Within r2SCAN with HSE06 band edges, an O interstitial in GeSi₃O₈ (P3₂21) (growth conditions most conducive to defect formation) is found to have a defect formation enthalpy with the Fermi energy at midgap of 3.22 eV.
A Sr atom occupying a K lattice site in KNaS (Pnma) (growth conditions most conducive to defect formation) was studied in r2SCAN with HSE06 band edges (remark: further charges may be stable), where its defect formation enthalpy with the Fermi energy at midgap equals -0.42 eV.
Within r2SCAN+rVV10 with HSE06 band edges, a vacancy on the Se sublattice in Cd₅Se₄S (P3m1) (Wyckoff position 1b at (1/3, 2/3, 0.82), growth conditions that minimize the defect formation energy) (remark: further charges may be stable) is found to have a defect formation enthalpy with the Fermi energy at midgap of 1.16 eV.
Within r2SCAN+rVV10 with HSE06 band edges, Zr on Ac's site in AcBi3S6 (P21/m) (in the growth that favours it most) is found to have a defect formation enthalpy with the Fermi energy at midgap of 1.16 eV.
Within r2SCAN with HSE06 band edges, P on C's site in LiB13C2 (Imma) (in the growth that favours it most) is found to have a defect formation enthalpy with the Fermi energy at midgap of 3.80 eV.
A vacancy on the O sublattice in Sc₁₁Nb₃O₂₄ (P1) (1a site (0.31, 0.76, 0.12), most favorable growth conditions for the defect) was studied in r2SCAN with HSE06 band edges (remark: further charges may be stable), where its defect formation enthalpy with the Fermi energy at midgap equals -0.92 eV.
A vacancy on the Zn sublattice in CdZn₃Se₄ (P4̄m2) (Wyckoff position 2f (0.5, 0.5, 0.26), growth conditions most favorable for the defect) was studied in r2SCAN+rVV10 with HSE06 band edges (remark: further charges may be stable), where its defect formation enthalpy with the Fermi energy at midgap equals 1.14 eV.
Interstitial N in gamma-Si3N4 (Fd-3m) (in the growth that favours it most) was studied in r2SCAN with HSE06 band edges (remark: further charges may be stable), where its defect formation enthalpy with the Fermi energy at midgap equals 7.67 eV.